Computed values

Q: What does PET-OMAD-S (machine-learned potential) give for trigonal Nb2W4Mo3 (space group P-3m1, #164)?
A: The bulk modulus K is 251 GPa.

Q: What does DFT (PBEsol) give for BaMgAsH (space group P3m1)?
A: The bulk modulus K is 40 GPa.

Task: estimate the PET-OMat-S (machine-learned potential) result for FeCo4Pd2Pt3 (space group Pmm2).
Answer: bulk modulus K 151 GPa

Q: What does DFT (PBEsol) give for hexagonal Hf5Si4 (space group P63/mcm, #193)?
A: The bulk modulus K is 150 GPa.

Task: estimate the SevenNet-l3i5 (machine-learned potential) result for tetragonal La2Y3SbO8I2 (space group I4mm, #107).
Answer: bulk modulus K 62 GPa

Task: estimate the SevenNet-l3i5 (machine-learned potential) result for Zr2Ni2In (space group Cmmm).
Answer: bulk modulus K 104 GPa

Task: estimate the r2SCAN meta-GGA result for triclinic RbK2Br3 (space group P1, #1).
Answer: bulk modulus K 15 GPa

Task: estimate the DFT (PBEsol) result for trigonal HfPdNiAl (space group P-3m1, #164).
Answer: bulk modulus K 168 GPa

Q: What does DFT-LDA give for cubic ordered Sc0.75Al0.25N (space group P-43m, #215)?
A: The bulk modulus K is 166 GPa.

Task: estimate the DFT (PBEsol) result for orthorhombic Mg5MnPt6 (space group Immm, #71).
Answer: bulk modulus K 145 GPa

Task: estimate the DFT (PBEsol) result for CrMnSb2O8 (space group Cmmm) (remark: not the ground state).
Answer: bulk modulus K 190 GPa

Q: What does SevenNet-0 (machine-learned potential) give for monoclinic Zr4AsSeS4 (space group Cm, #8)?
A: The bulk modulus K is 58 GPa.

Q: What does r2SCAN meta-GGA give for cubic Hf3Pb (space group Pm-3m, #221)?
A: The bulk modulus K is 111 GPa.

Q: What does MACE-MPA-0 (machine-learned potential) give for AlGaNb2O8 (space group P-1)?
A: The bulk modulus K is 183 GPa.

Q: What does MACE-MPA-0 (machine-learned potential) give for tetragonal Na3GaI4 (space group I4/mmm, #139)?
A: The bulk modulus K is 16 GPa.

Task: estimate the PET-OMat-S (machine-learned potential) result for trigonal Co7Pd2Ni (space group P3m1, #156).
Answer: bulk modulus K 178 GPa